compound & theory & remark & result & expt. \\
\hline
amorphous Si3N4 on GaN(0001) & r2SCAN with HSE06 band edges & this method missed its lab check & hole barrier -0.97 eV; photoemission threshold 4.74 eV & the interface of GaN with Si3N4: valence band offset 0.4 eV (Si3N4's edge is the higher, (0001) face, type II alignment, GaN (0001) surface, photoemission) \\
largely disordered Ba3Nb on amorphous HfO2 with 4.5 O/nm² between them & r2SCAN with HSE06 band edges & a learned potential made the glass; doubtful & hole barrier 4.734 eV & - \\
AlTi gate on a-SiO2 & r2SCAN with HSE06 band edges & a learned potential made the glass; doubtful & hole barrier 5.151 eV & - \\
crystalline Hf3ScN4 gate on a-Al2O3 & r2SCAN with HSE06 band edges & a learned potential made the glass; doubtful & hole barrier 5.351 eV & - \\
largely disordered CdTi gate on a-HfO2, with 7 O/nm² at the interface & r2SCAN with HSE06 band edges & a learned potential made the glass; doubtful & hole barrier 4.096 eV & - \\
a-Ba0.7Sr0.3O in contact with 4H-SiC & r2SCAN with hybrid band edges & a learned potential made the glass & hole barrier 0.895 eV & - \\
amorphous Be0.7Zr0.3O1.3 on GaN & r2SCAN with hybrid band edges & a learned potential made the glass & hole barrier 1.488 eV & - \\
a-Zr0.6Si0.4O2 in contact with 4H-SiC & r2SCAN with hybrid band edges & a learned potential made the glass & hole barrier 2.568 eV & - \\
tetragonal MoO2(100) on top of PbS(111) & r2SCAN+rVV10 with HSE06 band edges & this method failed a lab check: a barrier's change between two metals on one substrate & hole barrier -0.20 eV & - \\
Hf3Sb gate on a-SiO2 & r2SCAN with HSE06 band edges & a learned potential made the glass; doubtful & hole barrier 5.213 eV & - \\
AgHf gate on a-HfO2 & r2SCAN with HSE06 band edges & a learned potential made the glass; doubtful & hole barrier 4.289 eV & - \\
crystalline Ti3ZrC4 gate on a-Al2O3, with 7 O/nm² at the interface & r2SCAN with HSE06 band edges & a learned potential made the glass; doubtful & hole barrier 4.203 eV & - \\